Calculated properties

MgAl<sub>3</sub>B<sub>8</sub> (space group P6/mmm)
functional: r2SCAN
crystallographic density D<sub>x</sub>: 3.07 g cm⁻³
energy relative to competing phases: 4 meV per atom
cohesive energy: 5.29 eV per atom
density of states at the Fermi level: 0.10 per eV per atom

Ba<sub>2</sub>Be<sub>2</sub>ZrO<sub>6</sub> (space group R-3m)
functional: r2SCAN
crystallographic density D<sub>x</sub>: 5.38 g cm⁻³
energy relative to competing phases: 33 meV per atom
cohesive energy: 6.34 eV per atom

SbAsTe<sub>3</sub> (space group R3m)
functional: r²SCAN+rVV10
crystallographic density D<sub>x</sub>: 6.31 g cm⁻³
energy relative to competing phases: 15 meV per atom
cohesive energy: 2.73 eV per atom

Li<sub>3</sub>CdGeP<sub>3</sub> (space group Cc)
functional: r2SCAN
crystallographic density D<sub>x</sub>: 3.35 g cm⁻³
energy relative to competing phases: 34 meV per atom
cohesive energy: 2.98 eV per atom

Re<sub>2</sub>OsB<sub>6</sub> (space group P6<sub>3</sub>/mmc)
functional: r2SCAN
crystallographic density D<sub>x</sub>: 12.81 g cm⁻³
energy relative to competing phases: -7 meV per atom
cohesive energy: 7.05 eV per atom
density of states at the Fermi level: 0.16 per eV per atom

Zr<sub>2</sub>(BO<sub>4</sub>)(PO<sub>4</sub>) (space group I-4m2)
functional: r2SCAN
crystallographic density D<sub>x</sub>: 4.79 g cm⁻³
energy relative to competing phases: 34 meV per atom
cohesive energy: 6.75 eV per atom

PaOsSb (space group F-43m)
functional: r2SCAN
crystallographic density D<sub>x</sub>: 12.67 g cm⁻³
energy relative to competing phases: 40 meV per atom
cohesive energy: 6.12 eV per atom

In(SeO3)Cl (space group Pnma)
functional: r²SCAN+rVV10
crystallographic density D<sub>x</sub>: 4.66 g cm⁻³
energy relative to competing phases: 38 meV per atom
cohesive energy: 3.81 eV per atom

HfTi<sub>5</sub>N<sub>6</sub> (space group C2/m)
functional: r2SCAN
crystallographic density D<sub>x</sub>: 7.03 g cm⁻³
energy relative to competing phases: 21 meV per atom
cohesive energy: 6.79 eV per atom
density of states at the Fermi level: 0.41 per eV per atom

Mo2GaB (space group P63/mmc)
functional: PBEsol
crystallographic density D<sub>x</sub>: 8.49 g cm⁻³
energy relative to competing phases: 108 meV per atom
density of states at the Fermi level: 0.56 per eV per atom

Hf2GaC (space group P63/mmc)
functional: r2SCAN
crystallographic density D<sub>x</sub>: 11.24 g cm⁻³
energy relative to competing phases: 20 meV per atom
cohesive energy: 6.64 eV per atom
density of states at the Fermi level: 0.25 per eV per atom

ordered Ga<sub>2</sub>Te<sub>1.75</sub>Se<sub>1.25</sub> (space group P1)
functional: r²SCAN+rVV10
crystallographic density D<sub>x</sub>: 5.34 g cm⁻³
cohesive energy: 3.27 eV per atom